The (001) surface of Au4Sn2Bi3 (space group C2/m) (8.1 Å film) was studied in optB88-vdW (remark: doubtful), where its DOS near EF (about ±0.2 eV) equals 0.423 states/eV per atom. MoPd5 (space group P-62m) was studied in EAM (force field), where its lowest Γ-point phonon frequency excluding acoustic modes (imaginary reported as negative) equals 71.51 cm-1. A (0001)-oriented surface of rhombohedral bismuth arsenide BiAs₃ (space group R3̄m) (thickness t = 3.7 Å) was studied in DFT (PBEsol), where its surface energy per unit area equals 0.23 J m⁻². Within AK13, the point defect Ge(Pb) (site 1 of 3) in trigonal magnesium lead tin sulfide MgPb₃Sn₂S₆ (space group P3m1) (site fraction 1/9) is found to have a calculated largest gap near EF of 1.277 eV and a calculated energy gap between occupied and unoccupied states of 1.277 eV.